SiHCl(OH)<sub>2</sub> + H<sub>2</sub>O → SiH(OH)<sub>3</sub> + HCl (gas-phase protonolysis); transition-state theory with Eckart tunneling on r2SCAN-D4//ωB97X-D3(BJ) (remark: the same calculation in ωB97M-V missed its lab check on rates); log10(k<sub>∞</sub>/cm³ molecule⁻¹ s⁻¹) at 100 °C -22.4; log10(k<sub>∞</sub>/cm³ molecule⁻¹ s⁻¹) at 200 °C -20.7; log10(k<sub>∞</sub>/cm³ molecule⁻¹ s⁻¹) at 300 °C -19.5; log10(k<sub>∞</sub>/cm³ molecule⁻¹ s⁻¹) at 400 °C -18.7
amorphous oxide of Ga and Zn in the atomic ratio 1:2, O atom (bonded to 1 Ga and 3 Zn at 1.91 to 2.12 Å), no defects, quench #7; HSE06 on r2SCAN geometries (remark: such values missed their lab check; a learned potential made the glass); C_Q (e²qQ/h) of ¹⁷O -3.68 MHz